According to PBEsol, monoclinic intermetallic Ti2PtAl5 [P2] has a ⟨d⟩ from the Pt site to its 12 NNs of 2.787 angstrom.
According to LDA, monoclinic Ge5Sn [P2/m] has a computed E_gap of 0.00 eV.